- TaSi (Cmcm): r²SCAN formation energy per atom -0.4 eV atom⁻¹
- BaCo2NbN3 (Pm): r²SCAN formation energy per atom -0.6 eV atom⁻¹
- BiY2O5 (P2_1): r²SCAN+rVV10 formation energy per atom -2.9 eV atom⁻¹
- NiZnO3 (R-3): r²SCAN+U formation energy per atom -1.1 eV atom⁻¹